compound	symmetry	method	remark	result
CaSe$_{2}$O$_{5}$	C2/c	r²SCAN	-	hole effective mass at 6° from the normal to the ab plane 2.5 m_0; effective hole mass along a direction 6° from the a axis 5.9 m_0; m$_{h}$* (∥ b) 9.1 m_0
La$_{2}$IrSi$_{3}$	Fmmm	r²SCAN	-	density of states at the Fermi level with spin-orbit coupling 0.32 per eV per atom; cohesion energy calculated with SO coupling 5.66 eV atom⁻¹
half-Heusler LiInGe	F-43m	r²SCAN	-	B/G 1.21; v$_{l}$ 4.54 km/s; shear sound velocity 2.85 km/s; Debye sound velocity v$_{D}$ 3.14 km/s; T$_{D}$ 338 K; glass limit of κ$_{lat}$ 0.75 W/mK
MgAgZn	Immm	r²SCAN	-	ħω_p (intraband, unscreened) 7.50 eV; minimum unscreened ħω_p over polarizations 7.23 eV; ħω of the lowest plasmon 9.30 eV; plasmonic figure of merit −ε′/ε″ at 633 nm 1.1; solar absorptance of an opaque sample 20 %; visible light transmission (VLT) through a 10 nm film 23 %
SrZnGa2Si	Imm2	r²SCAN	-	ε$_{1}$ at 633 nm 8.2; imaginary dielectric function ε$_{2}$(633 nm) 24
Y$_{3}$Pd$_{4}$Ga$_{2}$	C2/m	r²SCAN	metallic, and in good metals electrons carry most of the heat	B/G 5.33; v$_{l}$ 4.00 km/s; shear sound velocity 1.55 km/s; Debye sound velocity v$_{D}$ 1.76 km/s; T$_{D}$ 193 K; glass limit of κ$_{lat}$ 0.54 W/mK
YPdGa	P-62m	r²SCAN	-	principal EFG component V$_{zz}$ at the Y site -1.75 ×10²¹ V/m²; EFG asymmetry parameter η at the Y site 0.84; principal EFG component V$_{zz}$ at the Ga site -2.05 ×10²¹ V/m²; EFG asymmetry parameter η at the Ga site 0.52; size of the Ga NMR quadrupolar coupling C$_{Q}$ 8.46 MHz; highest zero-field quadrupole resonance frequency of the Ga nuclei 4.42 MHz
Ni2Rh4IrPt	P4/mmm	r²SCAN	-	Drude plasma energy ħΩ_p 5.38 eV; √⟨v_F²⟩ 3.46 ×10⁵ m/s; figure of merit ρ$_{0λ}$ 6.93 ×10⁻¹⁶ Ω m²; lowest plasma frequency ω$_{p}$ 4.31 eV; ħω_p (max) 5.84 eV; best-axis ρλ 6.06 ×10⁻¹⁶ Ω m²
Pb$_{2}$VO(AsO$_{4}$)$_{2}$	P2$_{1}$/c	r2SCAN+U	-	electron density-of-states effective mass 5.3 m_0; conduction band effective density of states N$_{c}$ at 300 K 3e+20 cm^-3; energy difference from the first conduction band to the next with the same spin 0.00 eV; opposite-spin CB edge relative to the overall CB minimum 0.77 eV; hole effective mass m$_{p}$* 3.3 m_0; valence band DOS mass 2.4 m_0
As$_{2}$TeSe$_{2}$	C2/m	r2SCAN+rVV10	-	average electron effective mass 0.20 m_0
Li$_{3}$Ag$_{5}$F$_{8}$	R-3m	r²SCAN	-	Ag 4d orbital occupancy per atom 9.9; occupied Ag 4d band centre relative to the VBM -2.53 eV; F 2p orbital occupancy per atom 5.7; occupied F 2p band centre relative to the VBM -4.68 eV
Tl2MnU2Se6	C2/m	r2SCAN+rVV10	-	average volume per atom 30 A^3/atom
ZrTe4Cl6	P-1	r2SCAN+rVV10	-	average Bader charge of Zr 2.45 e; average Bader charge of Te 0.38 e; average Bader charge of Cl -0.66 e
Eu2AlSbO7	Imma	r²SCAN	-	principal EFG component V$_{zz}$ at the Al site -1.40 ×10²¹ V/m²; EFG asymmetry parameter η at the Al site 0.54; size of the Al NMR quadrupolar coupling C$_{Q}$ 4.95 MHz; highest zero-field quadrupole resonance frequency of the Al nuclei 1.41 MHz; principal EFG component V$_{zz}$ at the Sb site 12.5 ×10²¹ V/m²; EFG asymmetry parameter η at the Sb site 0.21
La$_{2}$CuAu	P2$_{1}$/m	r²SCAN	-	La 5d contribution to N(E$_{F}$) in states per eV per La atom 0.88; La 4f contribution to N(E$_{F}$) in states per eV per La atom 0.093; Cu 3d contribution to N(E$_{F}$) in states per eV per Cu atom 0.055; Au 5d contribution to N(E$_{F}$) in states per eV per Au atom 0.048
Sr$_{3}$Ag$_{8}$	Immm	r²SCAN	-	L* 85; CIELAB red-green coordinate a* 0.00; CIELAB b* 1; chroma in the CIE L*a*b* colour space 1